[DFT (r2SCAN)] Zr3NbC4 (R-3m, #166): root-mean-square displacement of Zr along one axis at 0 K = 0.030 Å, root-mean-square displacement of Nb along one axis at 0 K = 0.033 Å, root-mean-square displacement of C along one axis at 0 K = 0.052 Å
[r2SCAN+U] Ba2LuFeO6 (Fm-3m): root-mean-square displacement of Ba along one axis at 0 K = 0.034 Å, root-mean-square displacement of Lu along one axis at 0 K = 0.028 Å, root-mean-square displacement of Fe along one axis at 0 K = 0.033 Å, root-mean-square displacement of O along one axis at 0 K = 0.058 Å
[DFT (r2SCAN)] perovskite KZnF3 (Pm-3m): root-mean-square displacement of K along one axis at 0 K = 0.060 Å, root-mean-square displacement of Zn along one axis at 0 K = 0.040 Å, root-mean-square displacement of F along one axis at 0 K = 0.069 Å
[DFT (r2SCAN)] Pb2(CO3)Cl2 (P4/mbm): root-mean-square displacement of Pb along one axis at 0 K = 0.042 Å, root-mean-square displacement of C along one axis at 0 K = 0.055 Å, root-mean-square displacement of O along one axis at 0 K = 0.067 Å, root-mean-square displacement of Cl along one axis at 0 K = 0.068 Å
[DFT (r2SCAN)] LiInGeO4 (Pnma): root-mean-square displacement of Li along one axis at 0 K = 0.097 Å, root-mean-square displacement of In along one axis at 0 K = 0.033 Å, root-mean-square displacement of Ge along one axis at 0 K = 0.036 Å, root-mean-square displacement of O along one axis at 0 K = 0.057 Å
[DFT (r2SCAN)] LaSc3(BO3)4 (C2/c): root-mean-square displacement of La along one axis at 0 K = 0.037 Å, root-mean-square displacement of Sc along one axis at 0 K = 0.041 Å, root-mean-square displacement of B along one axis at 0 K = 0.052 Å, root-mean-square displacement of O along one axis at 0 K = 0.059 Å
[DFT (r2SCAN)] Zr3AlN (Cmcm): root-mean-square displacement of Zr along one axis at 0 K = 0.034 Å, root-mean-square displacement of Al along one axis at 0 K = 0.050 Å, root-mean-square displacement of N along one axis at 0 K = 0.053 Å
[DFT (r2SCAN)] Ho3Cu3Sb4 (I-43d, #220): root-mean-square displacement of Ho along one axis at 0 K = 0.036 Å, root-mean-square displacement of Cu along one axis at 0 K = 0.044 Å, root-mean-square displacement of Sb along one axis at 0 K = 0.035 Å